DFT results

| Compound | Symmetry | Method | Average distance from the Hg site to its 6 nearest neighbors [Å] |
|---|---|---|---|
| Hg3SSe2 | C2/c | r²SCAN | 3.106 |
| Hg6S5Se | C2/m | r²SCAN | 2.780 |
| HgSe6Sn5 | C2/m | r²SCAN | 3.000 |